First-principles data

Formula	Space group	Method	Remark	E_f [eV per atom]
ZrCo5NiGe6	Cmm2	r²SCAN	-	-0.23
V6RhPd intermetallic	Pm-3, #200	optB88-vdW	-	-0.23
ScPt2Zn2 intermetallic	P4/mmm, #123	r²SCAN	-	-0.76
Cd3Sn3S4Se2	C2/m	PBEsol+D3	-	-0.66
Be8HfNb3 intermetallic	Fmmm, #69	HSE	doubtful: it includes the strain energy of another functional's geometry	-0.23
MoFeIr2 intermetallic	P4/mmm, #123	GGA-PBEsol	-	-0.21
C12H16CdN2Te8	C2/m	r2SCAN+D3(BJ)-ATM	-	0.19
CsRb3P2I10	Pmm2, #25	DFT-LDA	-	-1.14